Within r2SCAN, SrLaCuO4 (strontium lanthanum copper oxide) in I4mm, tetragonal (+1.5% biaxial strain parallel to (001)) is found to have a strain normal to the (001) plane of -1.394 %.
kesterite-type CZTSe (+1% biaxial strain parallel to (001)) was studied in PBE, where its strain normal to the (001) plane equals -1.209 %.
alpha-cristobalite-like carbon dioxide in P4_12_12, tetragonal (-1.2% biaxial strain parallel to (001)) was studied in PBEsol, where its strain normal to the (001) plane equals 0.716 %.
intermetallic Ag6InSn in P4/mmm, tetragonal (+1% biaxial strain parallel to (001)) was studied in LDA, where its strain normal to the (001) plane equals -1.612 %.
Within PBEsol, Mg14CuCoO16 in P4/mmm (-1.5% biaxial strain in the (001) plane) is found to have a strain normal to the (001) plane of 1.153 %.
ordered Sc0.6In0.4N in I4/mmm, tetragonal (+2% biaxial strain parallel to (001)) was studied in PBEsol, where its strain normal to the (001) plane equals -1.481 %.
Within PBEsol, Sr2TiTaO6 (strontium titanium tantalum oxide) in P4/mmm, tetragonal (-0.75% biaxial strain parallel to (001)) is found to have a strain normal to the (001) plane of 0.405 %.
Cu2MnGaSe4 (copper manganese gallium selenide) in I-4, tetragonal (-1.6% biaxial strain parallel to (001)) was studied in PBE, where its strain normal to the (001) plane equals 2.075 %.
InGa2PBi2 in I-4m2, tetragonal (-3% biaxial strain parallel to (001)) was studied in PBEsol, where its strain normal to the (001) plane equals 3.495 %.
Within PBE, CoNi4Si10 (cobalt nickel silicide) in I4/mmm, tetragonal (-1% biaxial strain parallel to (001)) is found to have a strain normal to the (001) plane of 1.570 %.
Within PBEsol, K2CoNiF6 (potassium cobalt nickel fluoride) in P4/mmm, tetragonal (+0.5% biaxial strain parallel to (001)) (remark: doubtful: the run may have ended in a false, metastable or unconverged electronic or spin state) is found to have a strain normal to the (001) plane of -0.119 %.
CoNiSi4 (cobalt nickel silicide) in P4/mmm, tetragonal (-1% biaxial strain parallel to (001)) was studied in PBEsol, where its strain normal to the (001) plane equals 1.238 %.
Within PBE, ordered BaZr0.5Ti0.5O3 in P4/mmm, tetragonal (-1% biaxial strain parallel to (001)) is found to have a strain normal to the (001) plane of 0.660 %.
ordered KTa0.5Nb0.5O3 in P4mm, tetragonal (-1.6% biaxial strain parallel to (001)) was studied in PBE, where its strain normal to the (001) plane equals 2.928 %.
Within PBE, GdVO4 in I41/amd (-1% biaxial strain in the (001) plane) is found to have a strain normal to the (001) plane of 0.589 %.
Within PBEsol, Cs2BaSnI6 (cesium barium tin iodide) in P4/m, tetragonal (+1% biaxial strain parallel to (001)) is found to have a strain normal to the (001) plane of -0.370 %.